Calculated properties

formula	space group	case	method	surface energy σ [J m⁻²]
Sc2Zn	I4/mmm	(100) surface, 6.5 Å film	DFT (PBEsol)	1.44
Ga3NAsSb	Cm	(010) surface, 7.6 Å film	DFT (PBEsol)	0.45